1. As-for-Si substitution at the (211) twin boundary in C11b MoSi2, areal solute density 1/0.85 nm⁻²: RPBE (remark: not checked against measurements) min E_seg vs. substitutional solute in bulk MoSi2 (E_seg < 0: segregation favored) -0.57 eV